Simulation summary

r²SCAN+rVV10 shifted to the HSE06 gap predicts that CsAgPtBr6 (space group P312) has a refractive index at 589 nm (across c) of 2.32 and a refractive index at 589 nm (along c) of 2.10.
HSE06 gives orthorhombic Au6CrPd5 (space group Immm) a theoretical band gap of 0.0 eV.